First-principles data

rev-vdW-DF2 run on Ta(CH₃O)(NH)* → Ta(NH)* + CH₃O* on the N-terminated ε-TaN(101̄1) surface finished: Ta-O distance in the transition state (breaking bond) = 2.84 Å, magnitude of the transition state's imaginary frequency (rigid slab) = 121 cm-1, net Bader charge on the adsorbate in the transition state = -0.78 e, zero-point correction to the forward barrier = -0.04 eV